Simulation summary

Task: estimate the DFT-r2SCAN result for the (001) C3Ti3V surface in Cmcm (film thickness 10.8 Å).
Answer: average nearest-neighbor distance 2.018 Å, slab thickness d between the centres of the outermost atoms 8.924 Å and minimum atomic pair distance r_min 1.925 Å

Q: What does DFT-r2SCAN give for the (11-20) CoCuGe2Hf2 surface in P3m1 (film thickness 6.1 Å)?
A: The average nearest-neighbor distance is 2.487 Å, the slab thickness d between the centres of the outermost atoms is 4.399 Å and the minimum atomic pair distance r_min is 2.353 Å.

Task: estimate the DFT-HSE06 result for the (110) Al2Ga2InN5 surface in I4mm (film thickness 8.6 Å).
Answer: average nearest-neighbor distance 1.996 Å, slab thickness d between the centres of the outermost atoms 7.002 Å and minimum atomic pair distance r_min 1.912 Å

Q: What does DFT-PBEsol give for a (110)-oriented film of AlTaTiW (~12 Å thick, outermost Al replaced by Ga)?
A: The average nearest-neighbor distance is 2.691 Å, the thickness excluding van der Waals radii is 9.638 Å and the nearest-neighbor distance between a substituted site and the rest of the film is 2.799 Å.

Q: What does DFT-r2SCAN give for the (100) Cu2Zn3 surface in Fdd2 (film thickness 8.7 Å)?
A: The average nearest-neighbor distance is 2.476 Å, the slab thickness d between the centres of the outermost atoms is 7.091 Å and the minimum atomic pair distance r_min is 2.464 Å.

Task: estimate the DFT-PBEsol result for a (100)-oriented film of Co2Ni5Pd2 (roughly 10 angstroms thick, using the ordered phase's crystallographic axes, outermost cobalt atoms replaced by iron).
Answer: average nearest-neighbor distance 2.422 Å, thickness excluding van der Waals radii 9.545 Å and nearest-neighbor distance between a substituted site and the rest of the film 2.348 Å

Task: estimate the DFT-HSE06 result for the (010) AlAs2Ga5P4 surface in Cm (film thickness 17.5 Å).
Answer: average nearest-neighbor distance 2.369 Å, slab thickness d between the centres of the outermost atoms 16.28 Å and minimum atomic pair distance r_min 2.323 Å

Task: estimate the DFT-r2SCAN result for the (010) MoO8TiV2 surface in Cmm2 (film thickness 9.9 Å).
Answer: average nearest-neighbor distance 1.867 Å, slab thickness d between the centres of the outermost atoms 9.058 Å and minimum atomic pair distance r_min 1.764 Å

Task: estimate the DFT-r2SCAN result for the (110) CdO3Zn2 surface in I4/mmm (film thickness 9.0 Å).
Answer: average nearest-neighbor distance 2.121 Å, slab thickness d between the centres of the outermost atoms 7.117 Å and minimum atomic pair distance r_min 2.030 Å

Q: What does DFT-r2SCAN give for the (100) surface of Zr5Cu2Al in I4/mmm (4.3 Å film)?
A: The average nearest-neighbor distance is 2.663 Å, the slab thickness d between the centres of the outermost atoms is 2.511 Å and the minimum atomic pair distance r_min is 2.546 Å.

Q: What does DFT-r2SCAN give for the (11-20) BiCdCl6K surface in P312 (film thickness 10.4 Å)?
A: The average nearest-neighbor distance is 2.618 Å, the slab thickness d between the centres of the outermost atoms is 10.13 Å and the minimum atomic pair distance r_min is 2.405 Å.

Q: What does DFT-r2SCAN give for the (010) Na2PtS2 surface in Immm (film thickness 9.9 Å)?
A: The average nearest-neighbor distance is 2.537 Å, the slab thickness d between the centres of the outermost atoms is 9.640 Å and the minimum atomic pair distance r_min is 2.336 Å.

Q: What does DFT-PBEsol give for the (100) surface of Mn3Fe in I4/mmm (5.2 Å film) (remark: doubtful)?
A: The average nearest-neighbor distance is 2.392 Å, the slab thickness d between the centres of the outermost atoms is 3.472 Å and the minimum atomic pair distance r_min is 2.372 Å.

Q: What does HSE06+D3 give for a two-dimensional crystal of SSb2Te2 in P2/m (2 ML)?
A: The average nearest-neighbor distance is 2.791 Å, the thickness excluding van der Waals radii is 17.76 Å and the average interlayer distance d is 10.19 Å.

Q: What does DFT-PBEsol give for the (100) HgSe surface in Pmn2_1 (film thickness 7.9 Å)?
A: The average nearest-neighbor distance is 2.569 Å, the slab thickness d between the centres of the outermost atoms is 6.824 Å and the minimum atomic pair distance r_min is 2.568 Å.

Q: What does DFT-HSE06 give for the (110) AgC2K surface in P4/mmm (film thickness 9.0 Å)?
A: The average nearest-neighbor distance is 1.895 Å, the slab thickness d between the centres of the outermost atoms is 6.130 Å and the minimum atomic pair distance r_min is 1.236 Å.

Task: estimate the DFT-r2SCAN result for the (11-20) BiCsF6Hg surface in P312 (film thickness 6.2 Å).
Answer: average nearest-neighbor distance 2.163 Å, slab thickness d between the centres of the outermost atoms 4.919 Å and minimum atomic pair distance r_min 1.985 Å

Q: What does DFT-r2SCAN give for the (010) Al4CoTi surface in Amm2 (film thickness 3.9 Å)?
A: The average nearest-neighbor distance is 2.438 Å, the slab thickness d between the centres of the outermost atoms is 2.963 Å and the minimum atomic pair distance r_min is 2.354 Å.

Q: What does DFT-r2SCAN give for the (100) Ge2WZr2 surface in P4/mbm (film thickness 10.2 Å)?
A: The average nearest-neighbor distance is 2.667 Å, the slab thickness d between the centres of the outermost atoms is 9.091 Å and the minimum atomic pair distance r_min is 2.546 Å.

Task: estimate the DFT-r2SCAN result for the (10-10) AlCaCu2 surface in R-3m (film thickness 12.1 Å).
Answer: average nearest-neighbor distance 2.560 Å, slab thickness d between the centres of the outermost atoms 10.92 Å and minimum atomic pair distance r_min 2.359 Å

Task: estimate the DFT-r2SCAN result for the (110) MoTi5 surface in P-1 (film thickness 5.3 Å).
Answer: average nearest-neighbor distance 2.556 Å, slab thickness d between the centres of the outermost atoms 4.043 Å and minimum atomic pair distance r_min 2.411 Å

Task: estimate the DFT-r2SCAN result for the (10-10) Al2Mo3Ti3 surface in R32 (film thickness 6.1 Å).
Answer: average nearest-neighbor distance 2.553 Å, slab thickness d between the centres of the outermost atoms 4.845 Å and minimum atomic pair distance r_min 2.418 Å

Q: What does DFT-PBEsol give for a (110)-oriented film of N5ScZr4 (roughly 10 Å in thickness, a {210} face of the cubic parent, outermost nitrogen substituted with oxygen)?
A: The average nearest-neighbor distance is 2.172 Å, the thickness excluding van der Waals radii is 8.995 Å and the nearest-neighbor distance between a substituted site and the rest of the film is 2.165 Å.

Q: What does DFT-r2SCAN give for the (010) MgO4Os surface in Cmmm (film thickness 9.7 Å)?
A: The average nearest-neighbor distance is 1.898 Å, the slab thickness d between the centres of the outermost atoms is 9.023 Å and the minimum atomic pair distance r_min is 1.795 Å.